First-principles data

- a-As42Te58: r2SCAN+rVV10 (remark: a learned potential made the glass; its conductivities tend to be high) minimum thermal conductivity κ_min at 300 K from the Cahill model 0.25 W/(m K), Cahill-Pohl minimum thermal conductivity at high temperature 0.25 W/(m K), longitudinal elastic wave speed 2.20 km s⁻¹, transverse sound velocity 1.18 km s⁻¹
- amorphous 78SiO2–9.9P2O5–12.1CaO (mol%): r2SCAN+rVV10 (remark: a learned potential made the glass; this method failed its lab check; its conductivities tend to be low) Allen-Feldman thermal conductivity at 300 K 0.810 W/(m K), thermal diffusivity κ/(ρc) at 300 K 0.464 mm²/s
- a-B40Mo31W19Ti10: r²SCAN (remark: a learned potential made the glass; this method failed its lab check) thermal conductivity κ at 100 K 1.75 W/(m K), thermal conductivity κ at 150 K 2.53 W/(m K), thermal conductivity κ at 200 K 3.28 W/(m K), thermal conductivity κ at 250 K 4.01 W/(m K), thermal conductivity κ at 400 K 6.22 W/(m K), thermal conductivity κ at 500 K 7.71 W/(m K)
- a-Ge40As22Se38: r2SCAN+rVV10 (remark: a learned potential made the glass) mean Born effective charge of arsenic -0.25 e, mean Born effective charge of germanium 1.88 e, mean Born effective charge of selenium -1.83 e
- a-Sb23Se77: r2SCAN+rVV10 (remark: a learned potential made the glass; its conductivities tend to be high) minimum thermal conductivity κ_min at 300 K from the Cahill model 0.26 W/(m K), Cahill-Pohl minimum thermal conductivity at high temperature 0.26 W/(m K), longitudinal elastic wave speed 2.20 km s⁻¹, transverse sound velocity 1.19 km s⁻¹
- amorphous Ga70Ge30 oxide: r2SCAN+rVV10 (remark: a learned potential made the glass) optical dielectric constant 3.39, static dielectric constant ε0 10.7
- amorphous 82.4SiO2–17.6Ta2O5 (mol%): a learned potential mass density 3.632 g/cm³, atom density 63.624 atoms/nm³, mean coordination number (CN) of cations 4.347
- Fe53Co36Nb11 amorphous alloy: r²SCAN (remark: a learned potential made the glass; some cells are partly ordered) mass density 8.23 g/cm³
- a-Y40O60, point defect Ta_Y: HSE (remark: this method missed its lab check; a learned potential made the glass; only 2 of 5 sites gave a value) standard deviation of the site distribution of vertical levels for the +2 to +1 transition, referenced to the valence band top 0.15 eV, standard deviation of the site distribution of vertical levels for the 0 to -1 transition, referenced to the valence band top 0.01 eV
- amorphous 40.8Nb2O5–25.4ZrO2–33.8TeO2 (mol%): r2SCAN+rVV10 (remark: a learned potential made the glass; this method failed its lab check; its conductivities tend to be low) Allen-Feldman thermal conductivity at 300 K 0.736 W/(m K), thermal diffusivity κ/(ρc) at 300 K 0.337 mm²/s
- amorphous 67Al2O3–33B2O3 (mol%): r²SCAN (remark: a learned potential made the glass) static dielectric constant ε0 7.074
- amorphous As29Sb10In9Se52: r2SCAN+rVV10 (remark: a learned potential made the glass) optical dielectric constant 9.57, static dielectric constant ε0 18.8
- amorphous 41.8In2O3–31.2GeO2–27WO3 (mol%): r²SCAN (remark: a learned potential made the glass) static dielectric constant ε0 13.115
- a-Al40O60, point defect Pb_Al, average over sites: HSE (remark: this method missed its lab check; a learned potential made the glass) vertical transition level (-1 → 0) relative to the valence band maximum 0.64 eV, vertical trap depth below the conduction band edge for q = -1 → 0 4.83 eV
- amorphous Sn73Zr27 oxide: r2SCAN+rVV10 (remark: a learned potential made the glass) harmonic vibrational heat capacity per unit mass at 500 K 0.466 J/(g K), harmonic vibrational heat capacity per unit mass at 600 K 0.481 J/(g K)
- amorphous 63.3HfO2–25.6TiO2–11.1La2O3 (mol%): r2SCAN+rVV10 (remark: a learned potential made the glass) minimum thermal conductivity κ_min at 300 K from the Cahill model 0.90 W/(m K), Cahill-Pohl minimum thermal conductivity at high temperature 1.0 W/(m K), longitudinal elastic wave speed 4.93 km s⁻¹, transverse sound velocity 2.50 km s⁻¹